{"formula": "ordered In0.5Al0.5P0.5As0.5", "sg": "#156", "case": "ε_biax = +2.4% in the (0001) plane, all other strains zero", "xc": "PBEsol", "mean NN distance [Å]": 2.468, "minimum distance from As to its nearest neighbors [Å]": 2.531, "maximum first-shell As–neighbour separation r_max [Å]": 2.662}
{"formula": "Li2Se", "sg": "Fm-3m", "case": "on the lattice of Li2S", "xc": "PBEsol", "mean NN distance [Å]": 2.449, "mean distance between the selenium site and the 8 closest atoms [Å]": 2.449}
{"formula": "YAsO4", "sg": "#141", "case": "lattice fixed to that of YPO4", "xc": "PBEsol", "mean NN distance [Å]": 1.769, "mean distance between the arsenic site and the 4 closest atoms [Å]": 1.684}
{"formula": "hcp Lu", "case": "under uniaxial strain of +2% in the [0001] direction, other dimensions fixed", "xc": "PBEsol", "mean NN distance [Å]": 3.375, "minimum distance from Lu to its nearest neighbors [Å]": 3.375, "maximum first-shell Lu–neighbour separation r_max [Å]": 3.443}
{"formula": "IrNb", "sg": "#51", "case": "lattice fixed to that of WIr", "xc": "PBEsol", "mean NN distance [Å]": 2.687, "mean distance between the niobium site and the 12 closest atoms [Å]": 2.757}
{"formula": "vacancy-ordered double perovskite Cs2SnCl6", "sg": "Fm-3m", "case": "+1% biaxial strain in the (001) plane, other dimensions held", "xc": "r²SCAN", "mean NN distance [Å]": 2.736, "minimum distance from Cs to its nearest neighbors [Å]": 3.720, "maximum first-shell Cs–neighbour separation r_max [Å]": 3.738}
{"formula": "PdS", "sg": "#131", "case": "lattice fixed to that of PtS", "xc": "PBEsol", "mean NN distance [Å]": 2.306, "mean distance between the palladium site and the 4 closest atoms [Å]": 2.306}
{"formula": "Tl2SiF6", "sg": "#225", "case": "lattice fixed to that of K2SiF6", "xc": "PBEsol", "mean NN distance [Å]": 1.966, "mean distance between the thallium site and the 12 closest atoms [Å]": 2.871}
{"formula": "Al2Ta3Ti3", "sg": "#155", "case": "lattice fixed to that of Ti3W3Al2", "xc": "PBEsol", "mean NN distance [Å]": 2.564, "mean distance between the tantalum site and the 14 closest atoms [Å]": 2.893}
{"formula": "hexagonal close-packed Zn", "xc": "PBEsol", "remark": "doubtful", "mean NN distance [Å]": 2.621, "mean distance between the zinc site and the 12 closest atoms [Å]": 2.721}
{"formula": "Cu", "case": "under uniaxial strain of +3% in the [111] direction, other dimensions fixed", "xc": "PBEsol", "mean NN distance [Å]": 2.519, "minimum distance from Cu to its nearest neighbors [Å]": 2.519, "maximum first-shell Cu–neighbour separation r_max [Å]": 2.570}
{"formula": "ordered Sc0.5Al0.5N", "sg": "#115", "case": "lattice fixed to that of GaAlN2", "xc": "PBEsol", "mean NN distance [Å]": 1.889, "mean distance between the scandium site and the 4 closest atoms [Å]": 1.994}
{"formula": "W2RuCu", "sg": "I4/mmm", "case": "on the lattice of Ta2RuCu", "xc": "PBEsol", "mean NN distance [Å]": 2.745, "mean distance between the tungsten site and the 12 closest atoms [Å]": 2.767}
{"formula": "marcasite-type RuAs2", "case": "ε_biax = -2.25% in the (100) plane, all other strains zero", "xc": "PBEsol", "mean NN distance [Å]": 2.391, "minimum distance from Ru to its nearest neighbors [Å]": 2.391, "maximum first-shell Ru–neighbour separation r_max [Å]": 2.443}
{"formula": "BeHgS2", "sg": "R3m", "case": "+3.6% uniaxial strain along [0001], other dimensions held", "xc": "PBEsol", "mean NN distance [Å]": 2.228, "minimum distance from Be to its nearest neighbors [Å]": 2.080, "maximum first-shell Be–neighbour separation r_max [Å]": 2.254}
{"formula": "Cu2La", "sg": "#191", "case": "lattice fixed to that of LaGa2", "xc": "PBEsol", "mean NN distance [Å]": 2.744, "mean distance between the copper site and the 3 closest atoms [Å]": 2.467}
{"formula": "ordered Mg0.5Zn0.5O", "sg": "#123", "case": "ε_biax = +2.4% in the (110) plane, all other strains zero", "xc": "PBEsol", "mean NN distance [Å]": 2.123, "minimum distance from Mg to its nearest neighbors [Å]": 2.123, "maximum first-shell Mg–neighbour separation r_max [Å]": 2.174}
{"formula": "ordered Ge0.25Si0.75", "sg": "#156", "case": "under uniaxial strain of -1.5% in the [0001] direction, other dimensions fixed", "xc": "r²SCAN", "mean NN distance [Å]": 2.354, "minimum distance from Ge to its nearest neighbors [Å]": 2.374, "maximum first-shell Ge–neighbour separation r_max [Å]": 2.389}
{"formula": "Zn2CdSe3", "sg": "#119", "case": "lattice fixed to that of MgZn2Se3", "xc": "PBEsol", "mean NN distance [Å]": 2.458, "mean distance between the cadmium site and the 4 closest atoms [Å]": 2.596}
{"formula": "ordered AlP0.5As0.5", "sg": "#115", "case": "ε_biax = +4.5% in the (001) plane, all other strains zero", "xc": "PBEsol", "mean NN distance [Å]": 2.472, "minimum distance from P to its nearest neighbors [Å]": 2.458, "maximum first-shell P–neighbour separation r_max [Å]": 2.458}
{"formula": "In2AlAs3", "sg": "P3m1", "case": "on the lattice of In2AlSb3", "xc": "PBEsol", "mean NN distance [Å]": 2.723, "mean distance between the arsenic site and the 4 closest atoms [Å]": 2.772}
{"formula": "T2-MgAl2C2", "sg": "P-3m1", "case": "+2% uniaxial strain along [11-20], other dimensions held", "xc": "PBEsol", "mean NN distance [Å]": 2.110, "minimum distance from Mg to its nearest neighbors [Å]": 2.488, "maximum first-shell Mg–neighbour separation r_max [Å]": 2.829}
{"formula": "AlInSi", "sg": "#216", "case": "lattice fixed to that of LiAlSi", "xc": "PBEsol", "mean NN distance [Å]": 2.554, "mean distance between the indium site and the 4 closest atoms [Å]": 2.554}
{"formula": "wurtzite AlN", "sg": "P63mc", "case": "+1% biaxial strain in the (0001) plane, other dimensions held", "xc": "PBEsol", "mean NN distance [Å]": 1.907, "minimum distance from N to its nearest neighbors [Å]": 1.907, "maximum first-shell N–neighbour separation r_max [Å]": 1.913}